First-principles data

Within r2SCAN+rVV10, monoclinic Bi3InTe4 (Pm) is found to have an electrons per atom (filled shells, Bi 6s) of 1.9, a band centre from the Fermi level (filled shells, Bi 6s) of -11.02 eV, an electrons per atom (filled shells, Bi 6p) of 2.8, a band centre from the Fermi level (filled shells, Bi 6p) of -3.22 eV, an electrons per atom (filled shells, In 5s) of 1.2 and a band centre from the Fermi level (filled shells, In 5s) of -6.11 eV.
Within r²SCAN, Pd3Pt3Cu2 (Pmmm) is found to have a unscreened plasma energy of free electrons of 6.36 eV, a least unscreened plasma energy over polarisations of 6.07 eV, a plasmonic quality −ε1/ε2 at 633 nm of 0.92, a sunlight absorbed by an opaque piece of 24 %, a daylight through a 10 nm film of 21 % and a width of hyperbolic range of 0.00 eV.
Within r²SCAN, cubic Rb2KInF6 (Fm-3m) is found to have a distance to the next valence band of 0.00 eV.
Within r2SCAN+rVV10, Rb2K2OAt2 (I4/mmm) is found to have an electrons per atom (filled shells, Rb 4p) of 6.0, a band centre from the valence band top (filled shells, Rb 4p) of -11.68 eV, an electrons per atom (filled shells, K 3p) of 6.0, a band centre from the valence band top (filled shells, K 3p) of -13.92 eV, an electrons per atom (filled shells, O 2p) of 5.4 and a band centre from the valence band top (filled shells, O 2p) of -0.33 eV.
ZrNiAs (P63/mmc) was studied in r²SCAN, where its interband ε2 (0.5 eV) equals 40, its interband ε2 (0.75 eV) equals 57, its interband ε2 (1 eV) equals 36, its interband ε2 (1.25 eV) equals 26, its interband ε2 (1.5 eV) equals 20 and its interband ε2 (2 eV) equals 23.
Within r²SCAN, Mg3IrAl3Ge2 (P-62m) is found to have a wavelength (dip in reflectance) of 460 nm and a reflectance (dip in reflectance) of 47 %.
tetragonal Ni5GeP (P4/mmm) was studied in r²SCAN, where its shear modulus equals 79.7 GPa, its Young's modulus equals 212 GPa, its Poisson ratio equals 0.33, its density equals 8.36 g/cm³, its hydrostatic bulk modulus equals 211 GPa and its universal anisotropy index equals 0.15.
La2YAlO (P4/mmm) was studied in r²SCAN, where its plasma frequency equals 3.74 eV, its rms Fermi velocity equals 4.33 ×10⁵ m/s, its resistivity times mean free path equals 16.1 ×10⁻¹⁶ Ω m², its lowest plasma frequency equals 3.68 eV, its highest plasma frequency equals 3.84 eV and its resistivity times mean free path along best axis equals 15.4 ×10⁻¹⁶ Ω m².